DFT results

We ran HSE06 on a nickel atom occupying a titanium lattice site in anatase titanium(IV) oxide (total magnetization (μB): 1 for q = +1, 0 for q = 0) (remark: the same atoms are lower as another defect; a lower electronic state was found; such values missed their lab check) and found that its ħΩ (charge +1, +1/0 configuration coordinate) is 34 meV, its relaxation energy in charge state 0, from the equilibrium geometry of charge state +1 is 1.37 eV, its Huang-Rhys parameter for charge state 0, from the relaxed geometry of charge state +1 is 27, its ħΩ (charge 0, +1/0 configuration coordinate) is 46 meV and its full width at half maximum of the emission band at 0 K for electron capture at charge +1 is 0.57 eV.
When a complex of a vacancy on the gallium sublattice and a hafnium atom occupying a gallium lattice site in monoclinic gallium sesquioxide (4-fold O-coordinated Ga site (mean distance 1.84 Å) and 4-fold O-coordinated Ga site (mean distance 1.84 Å), total magnetic moment 1 μB for q = -1 and 0 μB for q = -2, metastable configuration for q = -1) is calculated with r²SCAN (remark: it has rearranged away from the named sites; one charge is never the lowest (negative U); such values missed their lab check), the ħΩ (charge -1, -1/-2 configuration coordinate) is 28 meV, the relaxation energy in charge state -2, from the equilibrium geometry of charge state -1 is 1.11 eV, the Huang-Rhys parameter for charge state -2, from the relaxed geometry of charge state -1 is 26, the ħΩ (charge -2, -1/-2 configuration coordinate) is 36 meV and the full width at half maximum of the emission band at 0 K for electron capture at charge -1 is 0.56 eV.
When an iron atom occupying a hafnium lattice site in hafnium zirconate (Pc) (total magnetization (μB): 5 for q = +1, 6 for q = 0) is calculated with r²SCAN (remark: the same atoms are lower as another defect; the spin is unsure; a lower electronic state was found; such values missed their lab check), the ħΩ (charge +1, +1/0 configuration coordinate) is 30 meV, the relaxation energy in charge state 0, from the equilibrium geometry of charge state +1 is 1.16 eV, the Huang-Rhys parameter for charge state 0, from the relaxed geometry of charge state +1 is 34, the ħΩ (charge 0, +1/0 configuration coordinate) is 29 meV and the full width at half maximum of the emission band at 0 K for electron capture at charge +1 is 0.56 eV.
When a complex of a lithium atom occupying a zinc lattice site and an aluminum atom occupying a gallium lattice site in indium gallium zinc oxide (P2/m) (no cation disorder, net spin moment per supercell 1 μB in charge state 0 and 0 μB in charge state -1) is calculated with DD-r²SCAN (remark: the pair isn't bound at some charges; such values missed their lab check), the ħΩ (charge 0, 0/-1 configuration coordinate) is 33 meV, the relaxation energy in charge state -1, from the equilibrium geometry of charge state 0 is 1.36 eV, the Huang-Rhys parameter for charge state -1, from the relaxed geometry of charge state 0 is 32, the ħΩ (charge -1, 0/-1 configuration coordinate) is 39 meV and the full width at half maximum of the emission band at 0 K for electron capture at charge 0 is 0.58 eV.
When a complex of a lithium atom occupying a gallium lattice site and a germanium atom occupying a gallium lattice site in gallium mononitride (total magnetization (μB): 2 for q = +1, 1 for q = 0) is calculated with HSE06 (remark: such values missed their lab check), the ħΩ (charge +1, +1/0 configuration coordinate) is 34 meV, the relaxation energy in charge state 0, from the equilibrium geometry of charge state +1 is 0.66 eV, the Huang-Rhys parameter for charge state 0, from the relaxed geometry of charge state +1 is 13 and the ħΩ (charge 0, +1/0 configuration coordinate) is 44 meV.
When a complex of an interstitial fluorine atom and an aluminum atom occupying a silicon lattice site in 4H-carborundum (at a hexagonal (h) Si lattice site, total spin moment 1 μB in the -1 charge state and 0 μB in the -2 charge state) is calculated with r²SCAN (remark: one charge is never the lowest (negative U); the pair isn't bound at some charges; such values missed their lab check), the ħΩ (charge -1, -1/-2 configuration coordinate) is 36 meV, the relaxation energy in charge state -2, from the equilibrium geometry of charge state -1 is 0.99 eV, the Huang-Rhys parameter for charge state -2, from the relaxed geometry of charge state -1 is 16, the ħΩ (charge -2, -1/-2 configuration coordinate) is 59 meV and the full width at half maximum of the emission band at 0 K for electron capture at charge -1 is 0.57 eV.